Computed values

Compound, Symmetry, Theory, DOS at E_F [per eV per atom]
Ni₄Sc₃As₄, #71, r2SCAN, 0.36
SnAg₅Se₆, #12, r2SCAN, 0.44
PtIn5, I4/mcm, r2SCAN, 0.19
PdAu2, C2/m, r2SCAN, 0.32